First-principles data

Crystal & Symmetry & Case & Method & Formation energy (charge 0, Fermi level at VBM) [eV] \\
\hline
cubic Zn3MgSe4 & P-43m & antisite Mg on the Zn sublattice (MgZn), growth conditions giving the lowest defect formation energy & r2SCAN with HSE06 band edges & 0.02 \\